* MgHgSeTe (P3m1): DFT (PBE) VRH shear modulus G 13.38 GPa, polycrystalline Young's modulus (Hill) 35.88 GPa, elastic stiffness coefficient c11 59.50 GPa, elastic stiffness coefficient c12 32.24 GPa, elastic stiffness coefficient c13 23.60 GPa
* cubic tin dioxide (No. 205): rigid-ion Morse (force field) VRH shear modulus G 129.2 GPa, polycrystalline Young's modulus (Hill) 326.4 GPa, elastic stiffness coefficient c11 417.8 GPa, elastic stiffness coefficient c12 136.1 GPa, elastic stiffness coefficient c44 121.9 GPa, isotropic Poisson ratio (VRH) 0.263; vs expt.: SnO2 (P42/mnm): Young's modulus = 236 GPa (298 K), Poisson's ratio = 0.29 (298 K); SnO2 (cassiterite (rutile structure), P42/mnm): shear modulus = 101.8 GPa (298 K, isotropic average)
* monoclinic CoPt7Ni6 (No. 12): EAM (force field) VRH shear modulus G 58.00 GPa, polycrystalline Young's modulus (Hill) 159.7 GPa
* ZnCdGaSc3O8 (R3m): r2SCAN+D3(BJ) VRH shear modulus G 63.67 GPa, polycrystalline Young's modulus (Hill) 169.5 GPa, elastic stiffness coefficient c11 274.4 GPa, elastic stiffness coefficient c12 130.1 GPa, elastic stiffness coefficient c13 108.0 GPa
* monoclinic InGa4YN6 (No. 8): PET-OMAD-S (machine-learned potential) VRH shear modulus G 63.28 GPa, polycrystalline Young's modulus (Hill) 166.7 GPa, isotropic Poisson ratio (VRH) 0.317, longitudinal sound velocity v_l (polycrystalline) 6.254 km s⁻¹, polycrystalline transverse sound velocity 3.237 km s⁻¹, θ_D^el 459.0 K
* trigonal PtNiSi (No. 156): MACE-MPA-0 (machine-learned potential) VRH shear modulus G 45.39 GPa, polycrystalline Young's modulus (Hill) 124.8 GPa, elastic stiffness coefficient c11 266.8 GPa, elastic stiffness coefficient c12 166.1 GPa, elastic stiffness coefficient c13 134.7 GPa, elastic stiffness coefficient c33 166.1 GPa
* orthorhombic Sn2GeC (No. 24): PET-OMat-S (machine-learned potential) VRH shear modulus G 38.91 GPa, polycrystalline Young's modulus (Hill) 98.57 GPa
* Ti2N2ClBr (Pmm2): PBE+D3(BJ) VRH shear modulus G 34.75 GPa, polycrystalline Young's modulus (Hill) 83.72 GPa
* cubic ruthenium monosilicide (RuSi) (No. 198), in the unit cell of CoSi: PET-OMAD-S (machine-learned potential) VRH shear modulus G 195.0 GPa, polycrystalline Young's modulus (Hill) 523.4 GPa, elastic stiffness coefficient c11 814.0 GPa, elastic stiffness coefficient c12 422.1 GPa, elastic stiffness coefficient c44 194.3 GPa, isotropic Poisson ratio (VRH) 0.342
* trigonal TaV5C4Si2 (No. 164): PET-OMat-S (machine-learned potential) VRH shear modulus G 132.9 GPa, polycrystalline Young's modulus (Hill) 331.2 GPa, elastic stiffness coefficient c11 373.5 GPa, elastic stiffness coefficient c12 117.2 GPa, elastic stiffness coefficient c13 157.3 GPa, elastic stiffness coefficient c33 348.7 GPa
* Co2PdNi (Cmmm): MACE-MPA-0 (machine-learned potential) VRH shear modulus G 105.1 GPa, polycrystalline Young's modulus (Hill) 267.1 GPa, isotropic Poisson ratio (VRH) 0.271, longitudinal sound velocity v_l (polycrystalline) 5.905 km s⁻¹, polycrystalline transverse sound velocity 3.309 km s⁻¹, θ_D^el 475.7 K
* WMoS4 (P-6m2): optB88-vdW VRH shear modulus G 40.12 GPa, polycrystalline Young's modulus (Hill) 99.07 GPa, elastic stiffness coefficient c11 233.4 GPa, elastic stiffness coefficient c12 59.37 GPa, elastic stiffness coefficient c13 12.74 GPa
* cubic Sc3GaN (No. 221): MACE-MPA-0 (machine-learned potential) VRH shear modulus G 89.53 GPa, polycrystalline Young's modulus (Hill) 213.2 GPa, elastic stiffness coefficient c11 214.2 GPa, elastic stiffness coefficient c12 65.11 GPa, elastic stiffness coefficient c44 101.2 GPa, isotropic Poisson ratio (VRH) 0.191
* trigonal Cd3S2Se (No. 156), at a pressure of 3 GPa: DFT (PBEsol) VRH shear modulus G 14.79 GPa, polycrystalline Young's modulus (Hill) 41.50 GPa, elastic stiffness coefficient c11 97.09 GPa, elastic stiffness coefficient c12 61.23 GPa, elastic stiffness coefficient c13 56.14 GPa
* cubic Li3TlTe3 (No. 221): MACE-MPA-0 (machine-learned potential) VRH shear modulus G 10.45 GPa, polycrystalline Young's modulus (Hill) 28.02 GPa, elastic stiffness coefficient c11 51.10 GPa, elastic stiffness coefficient c12 18.53 GPa, elastic stiffness coefficient c44 7.70 GPa
* WNbO4 (Pmmm): CHGNet 0.3.0 (machine-learned potential) (remark: doubtful: it relaxed to a cell whose proportions differ from the given one's by over 8%) VRH shear modulus G 36.01 GPa, polycrystalline Young's modulus (Hill) 100.9 GPa, isotropic Poisson ratio (VRH) 0.401, longitudinal sound velocity v_l (polycrystalline) 5.363 km s⁻¹, polycrystalline transverse sound velocity 2.183 km s⁻¹, θ_D^el 317.2 K